Calculated properties

| Formula | Symmetry | System | experiment | Method | Remark | Result |
|---|---|---|---|---|---|---|
| V5Ru | Cmmm | +1.5% biaxial strain in the (100) plane | - | r²SCAN | - | lowest zone-center optical phonon frequency (negative if imaginary) 208.2 cm-1 |
| Zr2Nb4C3 | P-3m1 | - | - | GGA-PBEsol | without LO-TO splitting | highest phonon wavenumber at q = 0 (without LO–TO splitting) 617 cm-1 |
| AgCu<sub>4</sub>Al<sub>3</sub> | P3m1, #156 | - | - | r²SCAN | - | density of states within about 0.2 eV of the Fermi energy 0.287 states/eV per atom |
| MgZnO2 | P-4m2 | - | - | vdW-DF-C09 | - | cell volume per atom 12 Å^3/atom |
| HfZr<sub>2</sub>PbO<sub>8</sub> | I-42m, #121 | - | - | r²SCAN | - | unit-cell parameter a 5.136 Å; lattice parameter c 10.62 Å; calculated density 8.251 g/cc; average nearest-neighbour interatomic distance 2.080 Å; minimum distance from O to its nearest neighbors 2.076 Å; distance from O to its farthest first-shell neighbor 2.103 Å |
| Sc2InGaN4 | Cm | - | - | PET-OMat-S (machine-learned potential) | - | cell volume per atom 12 Å^3/atom |
| ordered Al<sub>0.8</sub>In<sub>0.2</sub>P<sub>0.8</sub>Sb<sub>0.2</sub> | I-4, #82 | - | - | GFN1-xTB (tight binding) | - | cell volume per atom 23 Å^3/atom |
| CaScP | P4/nmm | - | - | DFT-LDA | - | calculated bandgap energy 0.0 eV |
| CdZn3Se4 | R3m | -2.4% biaxial strain in the (11-20) plane | - | HSE | without LO-TO splitting | highest phonon wavenumber at q = 0 (without LO–TO splitting) 245 cm-1 |
| Ti<sub>3</sub>Al<sub>5</sub> | Pmm2, #25 | lattice parameters set to Cu<sub>3</sub>Al<sub>5</sub> values | - | DFT-LDA | - | density of states within about 0.2 eV of the Fermi energy 0.853 states/eV per atom |
| NaY<sub>2</sub>AgSe<sub>4</sub> | P2/m, #10 | -3% [010] uniaxial strain | - | GGA-PBEsol | - | strain energy per atom 5.652 meV atom⁻¹; σ (uniaxial, tension positive) -2.535 GPa |
| In2Ga4AlAsSb6 | Cm | - | - | GGA-PBEsol | - | cell volume per atom 29 Å^3/atom |
| ordered FrBr<sub>0.75</sub>I<sub>0.25</sub> | Cmmm, #65 | - | - | r²SCAN | doubtful | orientationally averaged effective hole mass (harmonic average) 2.021 m_e |
| AlPdNiIn | F-43m, #216 | - | - | r²SCAN | - | cell volume per atom 15 Å^3/atom |
| NbZr<sub>3</sub> | Pmm2, #25 | lattice parameters set to HfZr<sub>3</sub> values | - | DFT-LDA | - | density of states within about 0.2 eV of the Fermi energy 1.548 states/eV per atom; Fermi-surface average of v<sub>F</sub> 3.214 10⁵ m/s |
| CaMnF<sub>6</sub> | R-3m, #166 | - | - | N12 | doubtful | orientationally averaged effective hole mass (harmonic average) 4.896 m_e |
| Ru3WO8 | Immm | - | - | BLYP | doubtful: it includes the strain energy of another functional's geometry | formation energy from the elements -1.4 eV per atom |
| MnAlO<sub>3</sub> | R-3, #148 | - | - | DFT-LDA | not the ground state | magnetic moment 0.8 μB/atom |
| ScSb2O4Cl | P4/mmm | - | - | GGA-PBEsol | without LO-TO splitting | highest phonon wavenumber at q = 0 (without LO–TO splitting) 578 cm-1 |
| CaSiN<sub>2</sub> (calcium silicon nitride) | I-42d, #122 | - | CaSiN2 (orthorhombic, Pbca): optical gap 4.16 eV (powder, diffuse reflection spectrum) | GGA-PBEsol | - | calculated bandgap energy 4.0 eV |
| Ba<sub>2</sub>LuTaO<sub>6</sub> (barium lutetium tantalate) | Fm-3m, #225 | - | - | GGA-PBEsol | without LO-TO splitting | highest phonon wavenumber at q = 0 (without LO–TO splitting) 820 cm-1 |
| ZrAgCu | I4mm, #107 | - | - | r²SCAN | - | formation energy from the elements 0.0 eV per atom |
| CaPdH<sub>2</sub> | R-3m, #166 | - | - | HSE | - | calculated bandgap energy 1.1 eV |
| Ta<sub>2</sub>W<sub>4</sub>Mo | R-3m, #166 | - | - | rev-vdW-DF2 | - | density of states within about 0.2 eV of the Fermi energy 0.401 states/eV per atom |